First-principles data

## C6H2N3Cl3 [P21]
r2SCAN+rVV10 results
energy above hull (E_hull): 337 meV atom⁻¹
atomization energy per atom: 4.84 eV atom⁻¹
density ρ: 1.90 g/cm³

## orthorhombic CdMg2Se2Te [Cmc21, #36]
r2SCAN+rVV10 shifted to the HSE06 gap results
refractive index for 589 nm light polarised parallel to the a-axis: 2.43
b-axis refractive index at 589 nm: 2.43
index of refraction for c-polarized light (589 nm): 2.45

## Y2ZrRu [Imm2]
r²SCAN results
average Bader volume per Y atom: 18.7 Å^3
average Bader volume per Zr atom: 26.1 Å^3
average Bader volume per Ru atom: 33.1 Å^3

## orthorhombic La2N4U [Pbam, #55]
r²SCAN results
energy above hull (E_hull): 0.0 meV atom⁻¹
atomization energy per atom: 6.34 eV atom⁻¹
density ρ: 8.37 g/cm³
formation energy with SOC: -1.728 eV atom⁻¹

## monoclinic Ba2CaCuF14Mn2 [C2/c, #15]
HSE results
theoretical Eg: 3.9 eV

## orthorhombic CY3Zn [Pnma, #62]
r²SCAN results
second-order elastic constant C11: 138 GPa
second-order elastic constant C12: 47.0 GPa
second-order elastic constant C13: 47.8 GPa
second-order elastic constant C22: 124 GPa
second-order elastic constant C23: 58.1 GPa
second-order elastic constant C33: 116 GPa

## orthorhombic AgCl4Cu2Fr [I222, #23]
r2SCAN+rVV10 results
effective mass of holes in the b direction: 1.9 m0
effective hole mass along the crystallographic c axis: 2.4 m0
a-axis hole effective mass: 5.5 m0

## I-Cu2S4W
r2SCAN+rVV10 results
second-order elastic constant C11: 122 GPa
second-order elastic constant C12: 14.4 GPa
second-order elastic constant C13: 12.6 GPa
second-order elastic constant C33: 28.1 GPa
second-order elastic constant C44: 12.9 GPa
second-order elastic constant C66: 23.4 GPa

## trigonal Ag2Br9Cs3U [P-3m1, #164]
r2SCAN+U shifted to the HSE06 gap results
theoretical absorption onset relative to the band gap: 0.07 eV
lowest photon energy with direct absorption coefficient α_dir ≥ 10 μm⁻¹: 1.96 eV
optical absorption coefficient for vertical transitions at a wavelength of 589 nm: 8.9 per μm
ideal solar conversion efficiency of a 0.5 micron thick PV cell without phonon-assisted absorption: 20.2 %

## TmBiCl6 [C2]
r2SCAN+rVV10 results
hole mass 13° off the bc-plane normal: 2.1 m0
hole effective mass mh* at 13° from [001]: 4.1 m0
effective mass of holes in the b direction: 5.3 m0

## rhombohedral Al6Ba2GaPd [R-3m, #166]
r²SCAN results
Al-site Vzz: -2.77 ×10²¹ V/m²
EFG asymmetry parameter η at the Al site: 0.11
magnitude of CQ(Al): 9.83 MHz
highest zero-field quadrupole resonance frequency of the Al nuclei: 2.94 MHz

## Ca3NiGa3 [C2/m]
r²SCAN results
minimum nickel–gallium bond distance d_min: 2.37 angstrom
shortest Ga–Ga bond length: 2.67 angstrom
minimum calcium–gallium bond distance d_min: 3.08 angstrom